First-principles data

## Ga2TeS (R3m), -3% uniaxial strain along [1-100]
r²SCAN+D3(BJ) results
remark: doubtful
directionally averaged hole effective mass (harmonic mean): 0.264 m0

## C4H8N3O4P (P1), at 1.5 GPa
r²SCAN+D3(BJ) results
remark: doubtful
directionally averaged hole effective mass (harmonic mean): 3.858 m0

## tetragonal SrSnO3, +3% biaxial strain in the (001) plane, other dimensions held
N12 results
remark: doubtful
directionally averaged hole effective mass (harmonic mean): 1.914 m0

## SiCl4 (I-43m), at 0.5 GPa
r²SCAN+D3(BJ) results
directionally averaged hole effective mass (harmonic mean): 1.873 m0

## Ba3ZrTi2O9 (Amm2), at 3 GPa
r²SCAN-L results
remark: doubtful
directionally averaged hole effective mass (harmonic mean): 1.467 m0

## Zn2SO4 (P2/c)
r²SCAN+D3(BJ) results
directionally averaged hole effective mass (harmonic mean): 0.691 m0

## Ca2TeF2 (P-3m1)
DFT (LDA) results
remark: doubtful
directionally averaged hole effective mass (harmonic mean): 0.546 m0

## Ga6P4SbAs (C222)
DFT (r2SCAN) results
directionally averaged hole effective mass (harmonic mean): 0.181 m0
Hill shear modulus: 50.68 GPa
Hill-averaged Young's modulus: 124.8 GPa
ν_VRH: 0.232
hardness (Vickers, empirical estimate): 7.653 GPa

## Hf3ZrO8 (I-42m), +1% biaxial strain in the (001) plane
DFT (r2SCAN) results
remark: doubtful
directionally averaged hole effective mass (harmonic mean): 1.544 m0

## LaTaN2O (Fmmm), -1.5% biaxial strain in the (001) plane
DFT (r2SCAN) results
directionally averaged hole effective mass (harmonic mean): 0.317 m0
E_strained − E_unstrained: 8.505 meV/atom
mean in-plane stress σ∥ (positive = tensile): -6.797 GPa

## N3Cl (Cmc21), at 1 GPa
DFT (r2SCAN) results
remark: doubtful
directionally averaged hole effective mass (harmonic mean): 6.245 m0

## C20H16Cl4Cu4As4 (P-1)
HLE17 results
remark: doubtful
directionally averaged hole effective mass (harmonic mean): 5.233 m0

## Be3HgSe4 (P-43m)
DFT (LDA) results
directionally averaged hole effective mass (harmonic mean): 0.372 m0
Hill shear modulus: 35.08 GPa
Hill-averaged Young's modulus: 91.25 GPa
elastic tensor component C11: 110.7 GPa
elastic tensor component C12: 59.02 GPa

## Ca2AuO2Cl (R-3m), +2% biaxial strain in the (0001) plane, other dimensions held
MS0 results
remark: doubtful
directionally averaged hole effective mass (harmonic mean): 7.493 m0

## ramsdellite TiO2 (Pnma), +3% uniaxial strain along [010]
GFN1-xTB (tight binding) results
directionally averaged hole effective mass (harmonic mean): 1.241 m0
E_strained − E_unstrained: 6.641 meV/atom
uniaxial stress (+ tensile, − compressive): 7.069 GPa
measured: unstrained TiO2 (anatase, I41/amd): hole mass = 0.8 m_e

## Cd2Mg4S5Se (P3m1), +4.5% shear strain between [11-20] and [0001]
DFT-PBEsol results
directionally averaged hole effective mass (harmonic mean): 0.439 m0
E_strained − E_unstrained: 2.257 meV/atom
shear stress component: 0.672 GPa

## GeSe2 (I-42d), at 2 GPa
DFT-PBEsol results
remark: doubtful: it relaxed to a cell whose proportions differ from the given one's by over 8%
directionally averaged hole effective mass (harmonic mean): 0.289 m0

## Sr2La2ZnW2O12 (R-3m)
DFT (r2SCAN) results
remark: doubtful
directionally averaged hole effective mass (harmonic mean): 1.425 m0

## BaMg2P2O8 (P-3)
rSCAN results
remark: doubtful
directionally averaged hole effective mass (harmonic mean): 6.921 m0

## CsIF2 (R-3m)
hybrid DFT (HSE06) results
remark: doubtful
directionally averaged hole effective mass (harmonic mean): 2.074 m0

## HgZrF6 (P-31c)
DFT-PBEsol results
remark: doubtful
directionally averaged hole effective mass (harmonic mean): 2.366 m0

## Sr3NiNb2O9 (P-3m1)
optB88-vdW results
directionally averaged hole effective mass (harmonic mean): 1.119 m0
highest spin moment of any atom: 1.553 Bohr magnetons

## Nb2Re2S7Te (Pm)
r²SCAN+D3(BJ) results
directionally averaged hole effective mass (harmonic mean): 1.024 m0
Hill shear modulus: 36.79 GPa
Hill-averaged Young's modulus: 90.06 GPa
ν_VRH: 0.224

## NaBaCdBi (F-43m)
DFT-PBEsol results
remark: doubtful
directionally averaged hole effective mass (harmonic mean): 0.126 m0

## C7H5P (Pc), on the lattice of C7H5As
optB88-vdW results
remark: doubtful
directionally averaged hole effective mass (harmonic mean): 3.914 m0

## Cd3BeSSe3 (P3m1)
DFT-PBEsol results
directionally averaged hole effective mass (harmonic mean): 0.245 m0
elastic tensor component C11: 56.04 GPa
elastic tensor component C12: 54.78 GPa
elastic tensor component C13: 43.41 GPa
elastic tensor component C33: 120.0 GPa

## MnTiF6 (Fm-3m), -0.5% biaxial strain in the (111) plane
DFT (r2SCAN) results
remark: doubtful
directionally averaged hole effective mass (harmonic mean): 1.512 m0

## SnSiO4 (P321)
mTASK results
directionally averaged hole effective mass (harmonic mean): 1.464 m0

## C10H9N3 (P-1), at 1 GPa
r²SCAN+D3(BJ) results
directionally averaged hole effective mass (harmonic mean): 2.691 m0

## Mg8SeTe7 (Pmm2), +4.5% uniaxial strain along [010]
DFT (r2SCAN) results
directionally averaged hole effective mass (harmonic mean): 0.487 m0
E_strained − E_unstrained: 7.425 meV/atom
uniaxial stress (+ tensile, − compressive): 1.588 GPa

## BI3 (P63/m), at 2 GPa
r²SCAN+D3(BJ) results
directionally averaged hole effective mass (harmonic mean): 1.140 m0

## Bi3SbS3 (P21/m)
DFT-PBEsol results
directionally averaged hole effective mass (harmonic mean): 0.145 m0